When the point defect Sᵢ in orthorhombic IrSi (iridium silicide) in Pnma, #62 (ground-state configuration, 1 Si and 3 Ir around S, matrix Si forced out of lattice positions) is calculated with r2SCAN, the Bader charge of S is -0.74 e and the Bader volume of S is 14.2 Å³.

We ran r2SCAN on r2SCAN+rVV10 geometries on an S atom (in F3S, which has no bond to the surface; bonded to 3 F) of reacted SF6 (split into F3S (with no bond to the surface) and 3 × F (on Ga)) on bare GaAs(110) (coverage 0.74 per nm²) (remark: other products may be lower) and found that its Bader charge of S (ground state) is 2.65 e.

When the point defect Cl_S in zinc-blende ZnS (charge +1, atom: S with 4 Zn at 2.29 to 2.36 Å, 3.8 Å from the defect) is calculated with r2SCAN, the Bader charge of S (ground state) is -0.93 e and the change in the Bader charge of S (from the perfect crystal) is 0.01 e.

We ran r2SCAN on S on O's site next to Sn on Hf's site in monoclinic HfO2 in P21/c (charge -2, on the O site with 3 Hf at 2.04 to 2.14 Å, atom: S with 4 Hf at 2.38 to 3.13 Å, 1 Sn at 2.65 Å and 8 O at 2.65 to 3.04 Å, part of the defect) and found that its Bader charge of S (ground state) is -1.14 e.

When an S atom (bonded to H and C, and to Ga of the surface) of intact adsorbed EtSH on bare GaN(10-10) (coverage 1.01 per nm²) is calculated with r2SCAN on r2SCAN+rVV10 geometries (remark: at best metastable, as a reacted form is lower), the Bader charge of S (ground state) is -0.04 e, the Bader charge of S (with the core hole, counting its charge) is -0.09 e and the adsorbate's gain of Bader electrons with the core hole (which overstates the charge transfer) is 0.27.

We ran r2SCAN on r2SCAN+rVV10 geometries on an S atom (bonded to 2 O, and to Mo of the surface) of intact adsorbed SO2 on pristine Mo(110) (θ = 0.89 nm⁻²) (remark: at best metastable, as a reacted form is lower) and found that its Bader charge of S (ground state) is 0.97 e, its Bader charge of S (with the core hole, counting its charge) is 0.49 e and its adsorbate's gain of Bader electrons with the core hole (which overstates the charge transfer) is 0.97.

When interstitial S in TiSi in Pnma (most stable site, S next to 4 Ti and 4 Si) is calculated with r2SCAN, the Bader charge of S is -1.48 e and the Bader volume of S is 15.4 Å³.

When the Re_Mo–Hᵢ complex in 2H-MoS₂ (2H phase, at the experimental lattice parameters, q = 0) is calculated with r2SCAN, the Bader charge of S (one atom 0.7 Å from the defect's centre) is -0.36 e, the Bader charge of Mo (mean over 2 atoms 2.3 Å from the defect's centre) is 1.23 e, the Bader charge of S (one atom 2.8 Å from the defect's centre) is -0.60 e, the Bader charge of S (mean over 2 atoms 2.9 Å from the defect's centre) is -0.58 e, the Bader charge of S (mean over 2 atoms 3.5 Å from the defect's centre) is -0.62 e and the Bader charge of S (mean over 2 atoms 4.0 Å from the defect's centre) is -0.63 e.

We ran r2SCAN on r2SCAN+rVV10 geometries on an S atom (bonded to H and C, and to Ta of the surface) of intact adsorbed MeSH on adsorbate-free cubic-phase TaN(100) with structural distortion (θ = 0.65 nm⁻²) (remark: the thin slab distorts; the surface is metastable, as it has a lower form) and found that its Bader charge of S (ground state) is -0.05 e, its Bader charge of S (with the core hole, counting its charge) is -0.21 e and its adsorbate's gain of Bader electrons with the core hole (which overstates the charge transfer) is 0.88.

We ran RPBE on S diffusing interstitially in cubic Co in Fm-3m, #225 (FM, at the highest saddle point for 3D diffusion, S coordinated by 4 Co) and found that its Bader charge of S is -0.54 e, its Bader volume of S is 12.4 Å³, its magnetic moment of S is 0.02 μB and its change in total magnetic moment from the perfect crystal is -4.1 μB.

We ran r2SCAN (VASP) on S solute atom at an Ag lattice site, coherent TB on (111), in cubic Ag in Fm-3m, #225 and found that its Bader charge of S (on the site nearest the fault plane) is -0.7 e, its shortest S-Ag distance (on the site nearest the fault plane) is 2.917 Å, its displacement of S off its site (on the site nearest the fault plane) is 0.00 Å, its Bader charge of S (far from the fault) is -0.7 e, its shortest S-Ag distance (far from the fault) is 2.918 Å and its displacement of S off its site (far from the fault) is 0.00 Å.